Computed values

Q: What does DFT (r2SCAN) give for CdB2TiO6 (R-3)?
A: The E$_{form}$ is -2.6 eV per atom.

Task: estimate the DFT (PBEsol) result for orthorhombic GaBiS$_4$ (Cmmm).
Answer: mean density of states in a window of roughly ±0.2 eV centred on E$_F$ 0.638 states/eV per atom

Task: estimate the rVV10 result for PtSBr2 (P21/m) (+2% biaxial strain in the (100) plane).
Answer: atomic volume 26 Å³ per atom

Q: What does DD-r²SCANH give for tetragonal Cs$_2$TlVSe$_4$ (I-42m) (at a pressure of 0.5 GPa)?
A: The calculated electronic band gap is 3.0 eV.

Q: What does PET-OMat-S (machine-learned potential) give for tetragonal Ti$_3$PtZn$_2$ (P4mm)?
A: The E$_{form}$ is -0.4 eV per atom.

Q: What does PBEsol+D3(BJ) give for orthorhombic ordered Cd$_{0.5}$Zn$_{0.5}$S$_{0.5}$Se$_{0.5}$ (Pmm2)?
A: The atomic volume is 23 Å³ per atom.

Q: What does HSE03 give for IrPS (P213)?
A: The atomic volume is 15 Å³ per atom.

Task: estimate the AM05 result for Bi2O2S (Pnnm) (at 12 GPa).
Answer: atomic volume 16 Å³ per atom

Q: What does optB88-vdW give for rhombohedral ZrSn$_3$S$_5$Se$_3$ (R3m)?
A: The calculated smallest direct gap is 0.238 eV.

Q: What does TM give for rhombohedral Ti$_2$CuAl$_3$ (R-3m) (biaxial ε$_∥$ = +2.25%, (11-20) plane)?
A: The magnetic moment per atom is 0.1 μB/atom.

Task: estimate the GAM result for Ba8Sb3As (Amm2).
Answer: E$_{form}$ -0.5 eV per atom

Task: estimate the DFT (PBEsol) result for tetragonal V$_2$Ni$_5$Pd (I4/mmm).
Answer: atomic volume 11 Å³ per atom

Q: What does DFT-LDA give for rhombohedral Sn$_2$AsTe (R-3m)?
A: The mean density of states in a window of roughly ±0.2 eV centred on E$_F$ is 0.540 states/eV per atom.

Task: estimate the DFT (r2SCAN) result for MgB2GeO6 (R-3).
Answer: static dielectric constant κ 8

Task: estimate the r²SCAN+D4 result for RbSrTlCl6 (P312) (remark: without LO-TO splitting).
Answer: ω$_{max}$(Γ) 244 1/cm

Q: What does rVV10 give for triclinic Hg$_3$GeS$_4$ (P1)?
A: The softest optical mode frequency at q = 0 (negative if unstable) is 27.61 1/cm.

Q: What does DFT-LDA give for ZrIrSb (F-43m)?
A: The atomic volume is 20 Å³ per atom.

Task: estimate the SCAN+rVV10 result for orthorhombic Pb$_2$MgSnS$_4$ (Pmm2) (same cell size and shape as Pb$_2$CdSnS$_4$) (remark: doubtful: the gap is so narrow that the bands may be crossed or inverted).
Answer: calculated smallest direct gap 0.034 eV

As measured, BaTiO3 (P4mm) at ambient pressure has a smallest direct gap of 3.05 eV (298 K, optical absorption).
Q: What does DFT-LDA give for rhombohedral BaTiO3 (R3m) (at 16 GPa)?
A: The calculated smallest direct gap is 1.901 eV.

Task: estimate the DFT (r2SCAN) result for tetragonal YRh$_2$PtB (P4/mmm).
Answer: mass density 11.15 g/cm3, average nearest-neighbor distance 2.276 angstrom, lattice parameter a 4.217 angstrom, c lattice constant 4.191 angstrom and average Y-site bond length (12 nearest neighbors) 2.976 angstrom

Q: What does DFT (PBEsol) give for cubic Mn$_2$FeZn (F-43m) (remark: doubtful; without LO-TO splitting)?
A: The ω$_{max}$(Γ) is 268 1/cm.

Task: estimate the DFT (r2SCAN) result for tetragonal ordered YTaGe$_{0.5}$Si$_{0.5}$ (P4mm).
Answer: mass density 8.490 g/cm3, average nearest-neighbor distance 2.810 angstrom, lattice parameter a 4.019 angstrom, c lattice constant 7.754 angstrom and average Ta-site bond length (8 nearest neighbors) 2.796 angstrom

Task: estimate the DFT (PBEsol) result for rhombohedral Cd$_5$ZnSSe$_5$ (R3) (biaxial ε$_∥$ = +1%, (0001) plane).
Answer: softest optical mode frequency at q = 0 (negative if unstable) 36.73 1/cm

Task: estimate the DFT (PBEsol) result for ScRhCuAl (F-43m).
Answer: C$_{44}$ 68.59 GPa, direction-averaged Drude plasma frequency 5.407 eV, product of resistivity and electron mean free path, averaged over directions 9.420 10⁻¹⁶ Ω m², Poisson's ratio (Voigt–Reuss–Hill average) 0.346, v$_L$ (polycrystal) 5.591 km s⁻¹ and polycrystalline shear wave velocity 2.713 km s⁻¹

Task: estimate the DFT-LDA result for Cr2Ru3Ir3 (Fmmm).
Answer: calculated electronic band gap 0.0 eV

Q: What does hybrid DFT (HSE06) give for L12 Pt$_3$Ni (Pm-3m) (remark: doubtful: the run may have ended in a false, metastable or unconverged electronic or spin state; without LO-TO splitting)?
A: The ω$_{max}$(Γ) is 201 1/cm.

Q: What does PBEsol+DMFT give for BaFeRhP2 (I-4m2)?
A: The long-time d-shell moment in the paramagnet (maximum over sites) is 0.208 μB, the largest instantaneous d-electron local moment is 1.754 μB and the mass enhancement m*/m is 1.215.

Task: estimate the DFT (r2SCAN) result for tetragonal BeZn$_4$S$_5$ (I-4m2) (biaxial ε$_∥$ = +2.4%, (001) plane).
Answer: atomic volume 19 Å³ per atom

Task: estimate the hybrid DFT (HSE06) result for rhombohedral InGa$_2$BN$_4$ (R3m).
Answer: atomic volume 11 Å³ per atom

Task: estimate the TPSS result for tetragonal YScCdAg (P4mm).
Answer: mean density of states in a window of roughly ±0.2 eV centred on E$_F$ 1.013 states/eV per atom and average band velocity magnitude at E$_F$ 2.889 10⁵ m/s

Task: estimate the DFT (r2SCAN) result for monoclinic Sn$_3$SSe$_2$ (C2/m) (same cell size and shape as Pb$_3$SSe$_2$).
Answer: average nearest-neighbor distance 2.869 angstrom and average Sn-site bond length (6 nearest neighbors) 3.058 angstrom

Task: estimate the DFT (PBEsol) result for half-Heusler HfPtGe (+2.4% uniaxial strain parallel to [001]).
Answer: softest optical mode frequency at q = 0 (negative if unstable) 164.2 1/cm, average lattice thermal conductivity at 300 K 17.26 W m⁻¹ K⁻¹, basal-plane (⊥ c) lattice thermal conductivity at T = 300 K 17.32 W m⁻¹ K⁻¹, lattice thermal conductivity in the c direction at 300 K 17.14 W m⁻¹ K⁻¹ and isotopically pure lattice thermal conductivity κ$_{pure}$ at 300 K, averaged over x, y and z 17.78 W m⁻¹ K⁻¹